{"compound": "rhombohedral La2NiMnO6", "space_group": "R-3", "method": "UppASD", "Curie temperature by spin Monte Carlo [K]": 406, "observed": "La2NiMnO6 (B-site ordered perovskite): Curie temperature 280 K"}
{"compound": "MgO", "method": "r2SCAN", "p-type doping limit above the valence-band top [eV]": 0.13, "n-type doping limit below the conduction-band bottom [eV]": 0.51}
{"compound": "PSCl₂F", "space_group": "#62", "method": "r²SCAN+rVV10", "formation energy [eV per atom]": -1.20}